compound & symmetry & system & lab value & method & remark & CBM effective mass [mₑ] \\
\hline
Mo3WS8 & Imm2 & uniaxial strain ε = +1.5% along [100] & - & DFT-LDA & doubtful & 0.57 \\
HfSi3C4 & P3m1 & - & - & GFN1-xTB (tight binding) & doubtful & 2.81 \\
HfZr2MoO8 & Pmm2 & - & - & DFT (PBE) & doubtful & 1.37 \\
Ge2STe & Pm & +0.8% biaxial strain in the (100) plane & - & SCAN & - & 0.28 \\
InLi7O4 & C2/m & - & - & DFT (PBEsol) & - & 0.69 \\
LuLaTa2O8 & P2 & - & - & DFT (PBE) & - & 2.19 \\
SnC & R3m & (0001)-plane biaxial strain: +0.75% & - & r2SCAN meta-GGA & - & 0.07 \\
Hf3ZrO8 & P-4m2 & (100)-plane biaxial strain: -2% & - & r2SCAN meta-GGA & - & 0.98 \\
Ba2HgB2O6 & R-3m & at 5 GPa & - & DFT (PBE) & - & 0.40 \\
Nb2O5 & I4/mmm & - & Nb2O5 (α): electron mass = 4 m_e (oxygen-deficient, n-type, Seebeck effect) & DFT (PBEsol) & - & 0.37 \\
Mo2S3Se & - & two-dimensional crystal, +0.5% in-plane biaxial strain & - & GFN1-xTB (tight binding) & - & 0.54 \\
CSi2N4 & P21/m & - & - & DFT (PBEsol) & doubtful & 0.71 \\
Sc2GaAlN4 & I4/mmm & - & - & DFT (PBEsol) & doubtful & 0.26 \\
vacancy-ordered double perovskite K2TiCl6 & - & - & - & DFT-LDA & doubtful & 1.57 \\
Sr2PbZrO6 & Fm-3m & - & - & r2SCAN meta-GGA & - & 0.38 \\
Mg3Zn3W2N8 & Pm & +3% biaxial strain parallel to (001), zero out-of-plane strain & - & DFT (PBE) & - & 1.07 \\
Ge3Si7 & R3m & (010)-plane biaxial strain: +0.8% & - & GFN1-xTB (tight binding) & doubtful & 0.35 \\
ZrTi3O8 & Immm & +2% biaxial strain in the (001) plane & - & DFT (PBEsol) & - & 1.00 \\
InGa3Se4 & P3m1 & -1% biaxial strain in the (0001) plane & - & PBEsol+D3 & - & 0.10 \\
VNbO5 & Pm & (001)-plane biaxial strain: +1.6% & - & DFT (PBEsol) & doubtful & 1.02 \\
reidite (ZrSiO4) & - & (100)-plane biaxial strain: -2% & - & r2SCAN meta-GGA & doubtful & 3.91 \\
Ca2ScTaO6 & Amm2 & - & - & DFT (PBE) & doubtful & 2.63 \\
InAlZnO4 & R3m & - & - & RPBE & - & 0.28 \\
SrPbTi2O6 & Fm-3m & - & - & r2SCAN meta-GGA & - & 0.66 \\